Calculated properties

HISS gives Mg2Ge (P31m) a density of states within about 0.4 eV of the Fermi level of 0.149 states/eV per atom. r2SCAN predicts that Mn3PtN (P-4m2) has a density of states within about 0.4 eV of the Fermi level of 0.422 states/eV per atom and a largest spin moment on one atom of 3.462 μB. PBEsol predicts that a S atom occupying a P lattice site (8-fold site) in monoclinic WP<sub>2</sub> (substitution level 1/24) has a density of states within about 0.4 eV of the Fermi level of 0.309 states/eV per atom. r2SCAN predicts that Hf4NbC4 (I4/m) has a density of states within about 0.4 eV of the Fermi level of 0.377 states/eV per atom. r2SCAN+D3(BJ) predicts that neutral antisite Sb on the vanadium sublattice in NbVGe2Sb2 (P4mm, No. 99) (periodic cell with 24 atoms) has a density of states within about 0.4 eV of the Fermi level of 0.396 states/eV per atom. HSE06 gives a neutral Pt vacancy (site 3 of 3) in Pt5Pd (P4/mmm) (24-atom cell) a density of states within about 0.4 eV of the Fermi level of 1.121 states/eV per atom. AM05 predicts that Pb substituting for Nb in NbS (P3m1) (1 in 18) has a density of states within about 0.4 eV of the Fermi level of 0.629 states/eV per atom. HSE06 predicts that Pb substituting for Mo in MoNi5 (F-43m) (1 in 4) has a density of states within about 0.4 eV of the Fermi level of 0.582 states/eV per atom. PBEsol gives a neutral missing Ag atom (next to 8 Ag and 4 Au) in Ag<sub>3</sub>Au (C2/m, #12) (cell size N<sub>atoms</sub> = 36) a density of states within about 0.4 eV of the Fermi level of 0.268 states/eV per atom. HSE06 gives GaIr<sub>6</sub>Fe<sub>5</sub> (C2/m, #12) (remark: not the ground state) a density of states within about 0.4 eV of the Fermi level of 0.422 states/eV per atom, a spin polarisation near the Fermi level of -18.49 % and a largest spin moment on one atom of 3.504 μB. AM05 gives CuPt<sub>3</sub>Y<sub>2</sub> (P6<sub>3</sub>/mmc, #194) a density of states within about 0.4 eV of the Fermi level of 0.425 states/eV per atom. vdW-DF-cx predicts that a Co atom occupying a Ni lattice site (site 1 of 2) in Ni<sub>6</sub>MoHf (P-6m2, #187) (substitution level 1/18) has a density of states within about 0.4 eV of the Fermi level of 0.748 states/eV per atom.